With r²SCAN, we obtain for neutral antisite Zr on the Hf sublattice ($\mathrm{Zr_{Hf}}$) (site 1 of 2) in rhombohedral hafnium zirconium carbide (Hf$_4$Zr$_3$C$_7$) (space group R-3m, No. 166) (42-atom cell) a mean outward displacement of first-shell atoms from the defect site of 0.015 Å and a largest displacement magnitude among host-lattice atoms of 0.015 Å.

Calculations on a neutral W vacancy (next to 2 S and 4 Se) in TaW3SSe7 (space group Cm) (24-atom cell) with r²SCAN+D3(BJ) yield a mean outward displacement of first-shell atoms from the defect site of 0.039 Å and a largest displacement magnitude among host-lattice atoms of 0.416 Å.

Calculations on a neutral Te vacancy defect ($\mathrm{Vac_{Te}}$) (site 7 of 7) in monoclinic cadmium mercury telluride (CdHg$_6$Te$_7$) (space group Cm, No. 8) (42-atom cell) with r²SCAN yield a mean outward displacement of first-shell atoms from the defect site of -0.110 Å and a largest displacement magnitude among host-lattice atoms of 2.398 Å.

With HSE06, we obtain for a neutral F vacancy (next to 2 Y) in NaLiY2F8 (space group Cmcm) (24-atom cell) a mean outward displacement of first-shell atoms from the defect site of -0.010 Å and a largest displacement magnitude among host-lattice atoms of 0.140 Å.